| Compound | Space group | System | Theory | Remark | Result | expt. |
|---|---|---|---|---|---|---|
| Ru₄EuP₁₂ | Im3̄, No. 204 | - | r²SCAN+U | - | magnon energy bandwidth 2.4 meV | - |
| GaPSe₂S₂ | P1, No. 1 | - | r²SCAN+rVV10 | - | √⟨u_a²⟩ of Se at 298 K 0.108 angstrom; b-axis RMS displacement of Se at 298 K 0.107 angstrom; rms vibrational amplitude of selenium in the c direction at 298 K 0.128 angstrom; √⟨u_a²⟩ of S at 298 K 0.110 angstrom; b-axis RMS displacement of S at 298 K 0.111 angstrom; rms vibrational amplitude of sulfur in the c direction at 298 K 0.100 angstrom | - |
| Sc₃YO₆ | P2₁/m, No. 11 | cobalt on the scandium site, 2e position (0.17, 0.25, 0.59), grown under conditions most conducive to this defect | r²SCAN with HSE06 band edges | - | formation energy ΔEf with the Fermi level at the center of the bandgap 0.73 eV | - |
| Au₃FeO₆ | C2/m, No. 12 | - | r²SCAN+SOC | - | Fe orbital magnetic moment (spin quantization axis along [203]) 0.034 μ_B; μ_orb of Fe (spins ∥ b) 0.031 μ_B | - |
| monoclinic ZrO2 | P21/c | Ga on Zr's site next to Ga on Zr's site | hybrid DFT (HSE06) | - | μ_spin(q = 0) 0 μ_B; μ_spin(q = -2) 0 μ_B | - |
| InIr₂B | Imm2, No. 44 | - | DFT (r2SCAN) | - | asymmetry parameter η of the B EFG tensor 0.19 | - |
| Fm-3m Na2O(111) on R3m GeTe(11-20) | - | - | r²SCAN+rVV10 with HSE06 band edges | this method missed its lab check | valence band discontinuity ΔEv (positive if higher in Na₂O) -0.50 eV | - |
| Au₂NiSr₈ | C2/m, No. 12 | - | DFT (r2SCAN) | - | magnitude of e²qQ/h at the Au site 144 MHz; maximum gold nuclear quadrupole resonance (NQR) frequency 73.6 MHz | - |
| AlZnMg₆ | P6̄m2, No. 187 | - | DFT (r2SCAN) | - | average partial charge on zinc by Bader partitioning -3.49 e | - |
| CuLa₃GeSe₇ | P6₃, No. 173 | - | GW (G₀W₀@r²SCAN) | - | calculated direct band gap 2.42 eV; Z_VBM 0.75; quasiparticle weight at the conduction band minimum 0.78; calculated band gap in the presence of spin-orbit coupling 2.30 eV; calculated direct band gap with SOC 2.36 eV | band gap 2.0 eV (hexagonal, approximate value) |
| lutetium tritelluride | Cmcm, No. 63 | - | r²SCAN+rVV10 | - | T_lum (film thickness 10 nm) 57 % | - |
| Sn₄IrNi₃Ca₂ | P4̄m2, No. 115 | - | DFT (r2SCAN) | - | magnitude of e²qQ/h at the Ir site 49.0 MHz; maximum iridium nuclear quadrupole resonance (NQR) frequency 24.5 MHz | - |
| neodymium hydroxysulfate | P2₁/c, No. 14 | hafnium on the neodymium site | r²SCAN with HSE06 band edges | - | ZPL (h⁺ capture at q = -1) 4.81 eV | - |
| Rh₅FeCr₆ | Immm, No. 71 | - | DFT (r2SCAN) | - | E_above_hull 55 meV/atom | - |
| Os₂Ba₆ON₆ | R3̄, No. 148 | 189Os Mössbauer parameters | DFT (r2SCAN) | - | quadrupole coupling eQV_zz at the Os site 26.93 mm/s; zz component of the Os electric-field-gradient tensor in its principal axis system 37.8 ×10²¹ V/m²; asymmetry parameter η of the Os EFG tensor 0.09 | - |
| In2AlN3 | Cmc21 | Eu on In's site, in equilibrium with the phases into which the crystal would decompose | r²SCAN with HSE06 band edges | further charges may be stable | E_f(q = 0, EF = E_VBM) 1.01 eV | - |